Simulation summary

When AgMg2 (space group I4/mmm, no. 139) is calculated with r2SCAN, the heat of formation is -0.15 eV per atom.

We ran PBE on Sc2TiFe3Si3 (space group Ima2) and found that its maximum atomic magnetic moment μ_max is 1.00 Bohr magnetons, its J_s is 0.00 T and its unsigned degree of spin polarisation at E_F is 0.0 %.

When Ga8FeTi2 (space group P4/mmm, no. 123) is calculated with r2SCAN, the magnetization M is 0.00 μB/atom.

When CsFeSiO4 (space group F-43m) is calculated with PBE, the calculated band gap is 1.81 eV.